First-principles data

r²SCAN+rVV10 run on Os1 S2 Ta2 (#139) finished: density = 12.35 g/cm³, energy above competing phases = 334 meV/atom, cohesive energy = 6.88 eV/atom, states at Fermi level = 0.77 per eV per atom
DFT-r2SCAN run on CsTe2O6 (R-3m) finished: density = 5.66 g/cm³, energy above competing phases = -98 meV/atom, cohesive energy = 3.76 eV/atom